Calculated properties

## Li2CN2 (I4/mmm), -1% biaxial strain in the (001) plane
PBEsol results
static dielectric constant: 5.2

## CeSb5 (C2/m)
PBEsol results
density: 7.896 g/cm³
mean distance to the nearest neighbour: 3.094 Å
lattice constant a: 5.892 Å
lattice constant b: 10.09 Å
lattice constant c: 5.804 Å
β of the conventional cell: 114.1 °